DFT results

HISS gives an O vacancy with added N near the interface of amorphous Al2O3 on amorphous InGaZnO4 (1.2 Å into the amorphous Al2O3 from interface 1) (remark: one site in one model; shallow levels aren't counted; the passivant doesn't stay bonded at the defect; includes a wider rearrangement of the stack; a more oxidized form may be more stable; its depth differs with its charge) a stable charge with the Fermi level at the VBM of amorphous InGaZnO4 of 5 e.